At the HSE06-D3(BJ)//r²SCAN+rVV10 level, the etch step (*O)SiF3 + F(g) → *O• + SiF4(g) (F• breaking the last Si-O back bond, from the Si side; once the site has reacted with 2 HF) on F-covered α-cristobalite SiO2(101), 4.9 F per nm² (1.63 nm² cell) (remark: not checked against measurements) shows a ΔE_ads before reaction (negative if bound) of -0.04 eV, a reaction energy from the separated reactants to the separated products of -0.53 eV, a final-state energy before desorption, relative to the separated reactants of -0.88 eV and a desorption energy (E_des) of the gas-phase product of 0.35 eV.
According to r²SCAN+rVV10, the etch step (*N)2SiF2 + CHF3(g) → (*N)SiF3 + *N(CHF2) (CHF3 breaking the Si-N back bond; once the site has reacted with 1 HF; the site also has a dative bond to *NH2) on β-Si3N4(0001) with 6.0 NH2 and 6.0 NH per nm² (1.50 nm² cell) (remark: not checked against measurements) has a ΔE_ads prior to reaction (< 0 when bound) of -0.50 eV and a reaction energy ΔEr (product relative to isolated reactants) of 0.01 eV.
At the rev-vdW-DF2//r²SCAN+rVV10 level, the etch step (*Ge)2(*GeH)Ge• + CHF3(g) → (*Ge)2(*GeH)GeF + CHF2(g) (the dangling bond taking F from CHF3) on H-terminated Ge(100)-(2×1) (one H per dimer atom) (1.28 nm² cell) (remark: not checked against measurements) shows a ΔE_ads prior to reaction (< 0 when bound) of -0.18 eV, a reaction energy from separated reactants to separated products of 0.69 eV, an adsorbed product complex energy with respect to the isolated reactants of 0.52 eV and a desorption energy of the gas-phase product of 0.17 eV.
At the r²SCAN+rVV10 level, the reaction O-H* + NbF5 → O-NbF4* + HF (first ligand exchange) on hydroxylated α-phase Al2O3(0001) at 15.3 bridging OH per nm² (1.37 nm² cell) (remark: not checked against measurements; includes a rearrangement of the surface; other bonds change too) shows a ΔE_ads of the pre-reaction complex (negative when bound) of -1.92 eV.
At the r²SCAN+rVV10 level, the etch step Cl2(g) → Cl (on a further Ge) + Cl (on a further Si), with the surface's Ge-Si parted (the first reaction of Cl2 near the Si-Ge dimer bond of (*GeH)(*Si)2SiH) on H/Si0.5Ge0.5(100)-(2×1) at a coverage of one H on each dimer atom (at a site with one Si that starts bonded to H at 1.49, Si at 2.35, Si at 2.36 and Ge at 2.46 Å, 1.22 nm² cell) (remark: not checked against measurements; one random arrangement of the alloy) shows a ΔE_ads prior to reaction (< 0 when bound) of -0.26 eV and a reaction energy ΔEr (product relative to isolated reactants) of -3.20 eV.
According to rev-vdW-DF2//r²SCAN+rVV10, the etch step SOCl2(g) → Cl (on 1 Ga) + SOCl (on 1 As) (SOCl2 breaking its S-Cl bond) on bare (110)-oriented GaAs substrate (1.35 nm² cell) (remark: not checked against measurements) has a ΔE_ads prior to reaction (< 0 when bound) of -0.54 eV and a reaction energy ΔEr (product relative to isolated reactants) of -1.59 eV.
According to HSE06-D3(BJ)//r²SCAN+rVV10, the reaction Si2Cl6(g) → Si2Cl5* + Cl* (dissociative adsorption) at neighbouring atoms of two dimers in one row (bare Si and bare Si) on otherwise H-covered Si(001)-2×1 (2.36 nm² cell) (remark: not checked against measurements) has an adsorption energy of the reactant before it reacts (negative values mean binding) of -0.81 eV and a ΔE_rxn from the separated reactants to the product of -3.10 eV.
At the RPBE//r²SCAN+rVV10 level, the ligand transfer F* + SnCl4 → Cl* + SnFCl3, which hands Cl to a top Hf atom (originally bonded to 6 F) on amorphous HfF4 (1.39 nm² cell) (remark: not checked against measurements; one site of one small amorphous model) shows a ΔE_ads before reaction (negative if bound) of 0.70 eV, a reaction energy from the separated reactants to the separated products of 0.63 eV, a final-state energy before desorption, relative to the separated reactants of 0.78 eV and a desorption energy (E_des) of the gas-phase product of -0.15 eV.
According to r²SCAN+rVV10, the reaction GeH4(g) → GeH3* + H* (dissociative adsorption; GeH3 goes to the Al adatom and H to the N rest atom) at an adatom and the nearest rest atom (bare Al and bare N) on clean AlN(000-1)-2×2 with Al adatoms (1.00 nm² cell) (remark: not checked against measurements) has an adsorption energy of the reactant before it reacts (negative values mean binding) of -0.61 eV and an energy of reaction from isolated reactants to product, at the best site identified of -2.88 eV.
At the rev-vdW-DF2//r²SCAN+rVV10 level, the etch step *ZnBr + HBr(g) → *ZnBr-Br + H (on 1 S), where Br is shared with Zn (HBr splitting its H-Br bond; once the site has reacted with 1 HBr) on bare ZnS(110) of the F4̄3m zinc-blende polymorph (1.22 nm² cell) (remark: not checked against measurements) shows a ΔE_ads before reaction (negative if bound) of -0.82 eV and a ΔE from the separated reactants to the product of -0.60 eV.
At the RPBE//r²SCAN+rVV10 level, the etch step *SnBr + HBr(g) → *SnBr-Br + H (on 1 O) (HBr splitting its H-Br bond; once the site has reacted with 1 HBr) on SnO2(110) (rutile, P4_2/mnm, clean surface) (1.29 nm² cell) (remark: not checked against measurements; sensitive to the slab's thickness) shows a ΔE_ads prior to reaction (< 0 when bound) of 0.26 eV.
At the rev-vdW-DF2//r²SCAN+rVV10 level, the reaction Ta(NMe2)5 → Ta(NMe2)4* + NMe2* (dissociative adsorption) on bare TiN(100) facet (1.16 nm² cell) (remark: not checked against measurements) shows an adsorption energy of the reactant before it reacts (negative values mean binding) of -1.46 eV and an energy of reaction from isolated reactants to product, at the best site identified of -2.25 eV.
According to RPBE//r²SCAN+rVV10, the reaction C2H2(g) → C2H2* (addition to dangling bonds; one C atom bonds to each site) at two top atoms that face each other across a trough (bare C and bare C) on diamond (110) (H-terminated apart from the reacting site) (1.07 nm² cell) (remark: not checked against measurements) has an adsorption energy of the reactant before it reacts (negative values mean binding) of 0.04 eV and a ΔE_rxn from the separated reactants to the product of -3.72 eV.
At the RPBE//r²SCAN+rVV10 level, the reaction InMe3 → InMe2* + Me* (dissociative adsorption) on bare InAs(110) facet (1.57 nm² cell) (remark: not checked against measurements) shows an adsorption energy of the reactant before it reacts (negative values mean binding) of 0.03 eV and a ΔE_rxn from the separated reactants to the product of -0.17 eV.
According to HSE06-D3(BJ)//r²SCAN+rVV10, the ligand transfer F* + Si(CH3)3(NMe2) → NMe2* + SiF(CH3)3, which hands NMe2 to a top In atom (originally bonded to 3 O and 3 F) on fluorinated (111) surface of cubic bixbyite In2O3, 3.4 F atoms/nm² (1.78 nm² cell) (remark: not checked against measurements; the reagent may bind far more strongly at the surface's O) has a ΔE_ads before reaction (negative if bound) of -1.01 eV.